We ran PBEsol on Cs3La2LuS6 (space group C2/m) and found that its average distance from Lu to its 6 nearest neighbors is 2.719 angstrom and its average distance from La to its 6 nearest neighbors is 2.879 angstrom.

When monoclinic LuCl₃ (space group C2/m) is calculated with PBE+D3(BJ), the average distance from Lu to its 6 nearest neighbors is 2.594 angstrom.

When monoclinic Lu₂Si₂O₇ (space group C2/m) is calculated with PBE, the average distance from Lu to its 6 nearest neighbors is 2.249 angstrom.

When monoclinic Lu₂GeSiO₇ (space group Cm) is calculated with r²SCAN, the average distance from Lu to its 6 nearest neighbors is 2.234 angstrom.

When M'-LuTaO4 (space group P2/c) is calculated with r²SCAN, the average distance from Lu to its 6 nearest neighbors is 2.269 angstrom.